Simulation summary

| Compound | Symmetry | Functional | Remark | Result |
|---|---|---|---|---|
| beta-BaCu2S2 | - | r2SCAN with spin–orbit coupling | The undoped crystal's own electrons and holes change the coefficient by 10 μV/K or more up to 10¹⁸ per cm³ at 600 K and up to 10¹⁹ at 900 K, and the second set's often at heavier doping and lower temperature too. Those values, of which some even have their sign reversed, hang on the gap, and on giving electrons and holes the same relaxation time. r2SCAN usually makes a gap too narrow. HSE06 gives these bands a gap of 1.45 eV | intrinsic carrier concentration at 600 K 1.2e+17 per cm³; intrinsic carrier concentration at 900 K 2.5e+18 per cm³ |
| BaSn2 | P-3m1 | r2SCAN with spin–orbit coupling | The undoped crystal's own electrons and holes change the coefficient by 10 μV/K or more up to 10¹⁹ per cm³ at 300 K, up to 10²⁰ at 600 K and up to 10²⁰ at 900 K, and the second set's often at heavier doping and lower temperature too. Those values, of which some even have their sign reversed, hang on the overlap, and on giving electrons and holes the same relaxation time. r2SCAN can close a real gap. HSE06 gives these bands no gap | intrinsic carrier concentration at 300 K 1.3e+19 per cm³; intrinsic carrier concentration at 600 K 3.8e+19 per cm³; intrinsic carrier concentration at 900 K 7.6e+19 per cm³ |
| WMo2Se4S2 | P3m1 | r2SCAN with spin–orbit coupling | The undoped crystal's own electrons and holes change the coefficient by 10 μV/K or more up to 10¹⁹ per cm³ at 900 K, and the second set's often at heavier doping and lower temperature too. Those values hang on the gap, and on giving electrons and holes the same relaxation time. r2SCAN usually makes a gap too narrow. HSE06 gives these bands a gap of 1.13 eV | intrinsic carrier concentration at 600 K 2.8e+16 per cm³; intrinsic carrier concentration at 900 K 7.1e+17 per cm³ |
| Tm2NiAs2 | P63/mmc | r2SCAN with spin–orbit coupling | The undoped crystal's own electrons and holes change the coefficient by 10 μV/K or more up to 10²¹ per cm³ at 300 K, up to 10²¹ at 600 K and up to 10²¹ at 900 K, and the second set's often at heavier doping and lower temperature too. Those values, of which some even have their sign reversed, hang on the overlap, and on giving electrons and holes the same relaxation time. r2SCAN can close a real gap. In the DFT code and without spin-orbit coupling, HSE06 gives these bands no gap | intrinsic carrier concentration at 300 K 8.7e+20 per cm³; intrinsic carrier concentration at 600 K 9.5e+20 per cm³; intrinsic carrier concentration at 900 K 1.1e+21 per cm³ |
| Ca2VN3 | C2/c | r2SCAN with spin–orbit coupling | - | intrinsic carrier concentration at 900 K 2.6e+15 per cm³ |
| YbGa5 | I4/mmm | r2SCAN with spin–orbit coupling | The undoped crystal's own electrons and holes change the coefficient by 10 μV/K or more up to 10²¹ per cm³ at 300 K, up to 10²¹ at 600 K and up to 10²¹ at 900 K, and the second set's often at heavier doping and lower temperature too. Those values, of which some even have their sign reversed, hang on the overlap, and on giving electrons and holes the same relaxation time. r2SCAN can close a real gap | intrinsic carrier concentration at 300 K 3.3e+21 per cm³; intrinsic carrier concentration at 600 K 3.4e+21 per cm³; intrinsic carrier concentration at 900 K 3.7e+21 per cm³ |
| NaCl-type neodymium mononitride | - | HSE06 | - | intrinsic carrier concentration at 300 K 2.5e+14 per cm³; intrinsic carrier concentration at 600 K 2.1e+17 per cm³; intrinsic carrier concentration at 900 K 2.9e+18 per cm³ |
| RhTeCl | C2/m | r2SCAN with spin–orbit coupling | The undoped crystal's own electrons and holes change the coefficient by 10 μV/K or more up to 10¹⁸ per cm³ at 600 K and up to 10¹⁹ at 900 K, and the second set's often at heavier doping and lower temperature too. Those values, of which some even have their sign reversed, hang on the gap, and on giving electrons and holes the same relaxation time. r2SCAN usually makes a gap too narrow. HSE06 gives these bands a gap of 1.63 eV | intrinsic carrier concentration at 600 K 5.1e+16 per cm³; intrinsic carrier concentration at 900 K 1.9e+18 per cm³ |
| CsCl-type silver monofluoride | - | HSE06 with spin–orbit coupling | - | intrinsic carrier concentration at 900 K 1.2e+17 per cm³ |
| BaAsF | Cmcm | r2SCAN with spin–orbit coupling | The undoped crystal's own electrons and holes change the coefficient by 10 μV/K or more up to 10²⁰ per cm³ at 300 K, up to 10²¹ at 600 K and up to 10²¹ at 900 K, and the second set's often at heavier doping and lower temperature too. Those values, of which some even have their sign reversed, hang on the overlap, and on giving electrons and holes the same relaxation time. r2SCAN can close a real gap. HSE06 gives these bands no gap | intrinsic carrier concentration at 300 K 1.4e+21 per cm³; intrinsic carrier concentration at 600 K 1.4e+21 per cm³; intrinsic carrier concentration at 900 K 1.4e+21 per cm³ |
| Cu2HgSiTe3Se | Cm | HSE06 with spin–orbit coupling | - | intrinsic carrier concentration at 300 K 3.8e+13 per cm³; intrinsic carrier concentration at 600 K 4e+16 per cm³; intrinsic carrier concentration at 900 K 6e+17 per cm³ |
| Ag2S3 | Fdd2 | HSE06 with spin–orbit coupling | - | intrinsic carrier concentration at 900 K 2.5e+15 per cm³ |
| Cs2Te3 | Cmc2_1 | HSE06 with spin–orbit coupling | - | intrinsic carrier concentration at 600 K 5.4e+15 per cm³; intrinsic carrier concentration at 900 K 3.2e+17 per cm³ |
| RuAsTe | P2_1/c | r2SCAN with spin–orbit coupling | The undoped crystal's own electrons and holes change the coefficient by 10 μV/K or more up to 10¹⁹ per cm³ at 900 K, and the second set's often at heavier doping and lower temperature too. Those values hang on the gap, and on giving electrons and holes the same relaxation time. r2SCAN usually makes a gap too narrow. HSE06 gives these bands a gap of 1.60 eV | intrinsic carrier concentration at 600 K 6.6e+15 per cm³; intrinsic carrier concentration at 900 K 5.4e+17 per cm³ |
| GeSiSe3 | C2/m | r2SCAN with spin–orbit coupling | The undoped crystal's own electrons and holes change the coefficient by 10 μV/K or more up to 10¹⁸ per cm³ at 900 K, and the second set's often at heavier doping and lower temperature too. Those values hang on the gap, and on giving electrons and holes the same relaxation time. r2SCAN usually makes a gap too narrow. HSE06 gives these bands a gap of 1.55 eV | intrinsic carrier concentration at 600 K 2.2e+15 per cm³; intrinsic carrier concentration at 900 K 1.4e+17 per cm³ |
| KYTe2 | R-3m | r2SCAN with spin–orbit coupling | - | intrinsic carrier concentration at 900 K 2.1e+16 per cm³ |
| ThSiSe | I4/mmm | HSE06 with spin–orbit coupling | - | intrinsic carrier concentration at 300 K 2e+20 per cm³; intrinsic carrier concentration at 600 K 2.6e+20 per cm³; intrinsic carrier concentration at 900 K 3.5e+20 per cm³ |
| PtIn8O8 | Fm-3m | r2SCAN with spin–orbit coupling | The undoped crystal's own electrons and holes change the coefficient by 10 μV/K or more up to 10¹⁸ per cm³ at 900 K, and the second set's often at heavier doping and lower temperature too. Those values hang on the gap, and on giving electrons and holes the same relaxation time. r2SCAN usually makes a gap too narrow. HSE06 gives these bands a gap of 1.66 eV | intrinsic carrier concentration at 900 K 1.3e+17 per cm³ |
| Na2PdF4 | P2_1/c | r2SCAN with spin–orbit coupling | - | intrinsic carrier concentration at 900 K 7.1e+16 per cm³ |
| Y3SbO3 | C2/m | r2SCAN with spin–orbit coupling | The undoped crystal's own electrons and holes change the coefficient by 10 μV/K or more up to 10¹⁸ per cm³ at 600 K and up to 10¹⁹ at 900 K, and the second set's often at heavier doping and lower temperature too. Those values hang on the gap, and on giving electrons and holes the same relaxation time. r2SCAN usually makes a gap too narrow. HSE06 gives these bands a gap of 0.95 eV | intrinsic carrier concentration at 600 K 4.1e+17 per cm³; intrinsic carrier concentration at 900 K 6.1e+18 per cm³ |
| Ge3Te2Se | Pmmn | HSE06 with spin–orbit coupling | - | intrinsic carrier concentration at 300 K 9.7e+14 per cm³; intrinsic carrier concentration at 600 K 3.7e+17 per cm³; intrinsic carrier concentration at 900 K 4.3e+18 per cm³ |
| In3GeO6 | Cmc2_1 | HSE06 with spin–orbit coupling | - | intrinsic carrier concentration at 300 K 1.3e+21 per cm³; intrinsic carrier concentration at 600 K 1.3e+21 per cm³; intrinsic carrier concentration at 900 K 1.3e+21 per cm³ |
| Rb2U2O7 (rubidium diuranate) | P2_1/c | r2SCAN with spin–orbit coupling | - | intrinsic carrier concentration at 900 K 3.2e+16 per cm³ |
| MgBeSn2As4 | I-4 | HSE06 with spin–orbit coupling | - | intrinsic carrier concentration at 600 K 2.2e+14 per cm³; intrinsic carrier concentration at 900 K 2.6e+16 per cm³ |
| Cd2Si2AsP3 | C2 | HSE06 with spin–orbit coupling | - | intrinsic carrier concentration at 900 K 3.2e+14 per cm³ |
| SrZn2N2 | P-3m1 | r2SCAN with spin–orbit coupling | The undoped crystal's own electrons and holes change the coefficient by 10 μV/K or more up to 10¹⁸ per cm³ at 900 K, and the second set's often at heavier doping and lower temperature too. Those values hang on the gap, and on giving electrons and holes the same relaxation time. r2SCAN usually makes a gap too narrow. HSE06 gives these bands a gap of 1.65 eV | intrinsic carrier concentration at 600 K 2.7e+15 per cm³; intrinsic carrier concentration at 900 K 1.1e+17 per cm³ |
| Ag6GeO4(SO4) | I4_1/amd | r2SCAN with spin–orbit coupling | The undoped crystal's own electrons and holes change the coefficient by 10 μV/K or more up to 10²⁰ per cm³ at 300 K, up to 10²⁰ at 600 K and up to 10²¹ at 900 K, and the second set's often at heavier doping and lower temperature too. Those values, of which some even have their sign reversed, hang on the gap, and on giving electrons and holes the same relaxation time. r2SCAN usually makes a gap too narrow. HSE06 gives these bands a gap of 0.78 eV | intrinsic carrier concentration at 300 K 2e+19 per cm³; intrinsic carrier concentration at 600 K 5.7e+19 per cm³; intrinsic carrier concentration at 900 K 1.1e+20 per cm³ |
| arsenopyrite-type rhodium diphosphide | - | HSE06 with spin–orbit coupling | - | intrinsic carrier concentration at 600 K 6.8e+16 per cm³; intrinsic carrier concentration at 900 K 1.8e+18 per cm³ |
| Ba2Sr2P2O | I4/mmm | HSE06 with spin–orbit coupling | - | intrinsic carrier concentration at 600 K 2.3e+14 per cm³; intrinsic carrier concentration at 900 K 2.7e+16 per cm³ |
| MgHgTe2 | Pmn2_1 | HSE06 with spin–orbit coupling | - | intrinsic carrier concentration at 600 K 1.9e+14 per cm³; intrinsic carrier concentration at 900 K 1.6e+16 per cm³ |
| In2GeSe4 | C2/m | HSE06 with spin–orbit coupling | - | intrinsic carrier concentration at 300 K 3.3e+14 per cm³; intrinsic carrier concentration at 600 K 2.6e+17 per cm³; intrinsic carrier concentration at 900 K 3.3e+18 per cm³ |
| Ag2CdSiTe2Se2 | Fmm2 | HSE06 with spin–orbit coupling | - | intrinsic carrier concentration at 600 K 2.8e+15 per cm³; intrinsic carrier concentration at 900 K 1.2e+17 per cm³ |